First-principles data

PBE0-D3(BJ)//ωB97X-D3(BJ) gives the gas-phase dissociative ionization e⁻ + Ir(EtCp) → Ir⁺ + EtCp + 2 e⁻ (remark: not checked against measurements; includes a large, rough spin-orbit shift; a ground state's spin is unsure) a thermodynamic threshold energy at 0 K of 11.78 eV.
B2GP-PLYP-D3(BJ)//ωB97X-D3(BJ) gives the gas-phase dissociative ionization e⁻ + Ge(OH)(OiPr) → Ge(OiPr) + OH⁺ + 2 e⁻ (remark: not checked against measurements) a thermodynamic threshold energy at 0 K of 17.43 eV.
ωB97M-V//ωB97X-D3(BJ) gives the gas-phase electron-impact dissociative ionization PH + e⁻ → H⁺ + P + 2e⁻ (remark: not checked against measurements) a thermodynamic threshold energy at 0 K of 16.56 eV.
PBE0-D3(BJ)//ωB97X-D3(BJ) predicts that the gas-phase dissociative ionization e⁻ + SiH2(NMe2) → SiH(NMe2)⁺ + H + 2 e⁻ (remark: not checked against measurements) has a thermodynamic threshold energy at 0 K of 10.14 eV.
PBE0-D3(BJ)//ωB97X-D3(BJ) predicts that the gas-phase DI channel e⁻ + NHBr → 2e⁻ + NBr⁺ + H (remark: not checked against measurements) has a thermodynamic threshold energy at 0 K of 13.95 eV.
ωB97M-V//ωB97X-D3(BJ) gives the gas-phase dissociative electron attachment e⁻ + TaO2H → TaO2 + H⁻ (remark: not checked against measurements) a thermodynamic threshold energy at 0 K of 2.33 eV.
ωB97M-V//ωB97X-D3(BJ) predicts that the gas-phase dissociative electron attachment e⁻ + ScOBr → ScBr + O⁻ (remark: not checked against measurements; unsure, as CCSD(T) disagrees; a ground state's spin is unsure) has a thermodynamic threshold energy at 0 K of 5.58 eV.
ωB97M-V//ωB97X-D3(BJ) gives dissociative electron attachment to gas-phase TaF2(OH) yielding TaF(OH)⁻ + F (remark: not checked against measurements; a ground state's spin is unsure) a thermodynamic threshold energy at 0 K of 5.63 eV.
CCSD(T)//ωB97X-D3(BJ) predicts that the gas-phase dissociative ionization e⁻ + 4-FC6H4NH2 → C6H5FN (SMILES [NH]c1ccc(F)cc1) + H⁺ + 2 e⁻ (parent molecule: 4-fluoroaniline) has a thermodynamic threshold energy at 0 K of 17.44 eV.
PBE0-D3(BJ)//ωB97X-D3(BJ) gives dissociative electron attachment to gas-phase RhClBr yielding RhBr⁻ + Cl (remark: not checked against measurements) a thermodynamic threshold energy at 0 K of 1.60 eV.
r2SCAN-D4//ωB97X-D3(BJ) predicts that the gas-phase dissociative electron attachment e⁻ + SnHI3 → SnHI2⁻ + I (remark: not checked against measurements) has a thermodynamic threshold energy at 0 K of -0.85 eV.
ωB97M-V//ωB97X-D3(BJ) gives the gas-phase reaction e + CF3SO3H → CF3SO3 + H⁺ + 2e (parent molecule: trifluoromethanesulfonic acid) (remark: not checked against measurements) a thermodynamic threshold energy at 0 K of 18.15 eV.